First-principles data

Compound, Space group, Method, Result
Tl2HfF6, R3m, "r²SCAN, of the electrons alone, at long wavelengths", refractive index 1.535; birefringence 0.031
K3NaF4, #166, r²SCAN, static dielectric constant 5.9
NbMoCN, #156, r²SCAN, computed band gap 0.00 eV
CsNaAsH, #156, r²SCAN+rVV10, formation energy -0.47 eV per atom
Ca2FeN2, #12, r²SCAN, net magnetic moment 0.00 μB per atom
NaGeBr3, #148, HSE, computed least direct gap 3.97 eV
CaBO2(OH), #4, HSE, computed band gap 6.40 eV
SrCaTiO4, I4mm, DD-r²SCANH with spin-orbit coupling, computed band gap 4.25 eV
Ca(ClO2)2, #12, HSE, computed least direct gap 4.17 eV
K6CdTe4, P63mc, r²SCAN+rVV10, density 3.29 g/cm³; energy above competing phases -29 meV/atom; cohesive energy 2.69 eV/atom
GeNb3Se3, #176, GGA-PBEsol, net magnetic moment 0.00 μB per atom
HgVO3, #14, "r²SCAN, of the electrons alone, at long wavelengths", birefringence 0.325; refractive index 2.400